Simulation summary

Compound & Symmetry & Functional & Volume [Å³ per atom] \\
\hline
MnGaSi & I4mm & r2SCAN & 12.1 \\
Cs4ZrTe4 & C2/c & r²SCAN+rVV10 & 50.4 \\
In8GaSi7O28 & Cm & B3LYP & 12.5 \\
Ge10 Y11 & I4/mmm & r2SCAN & 23.4 \\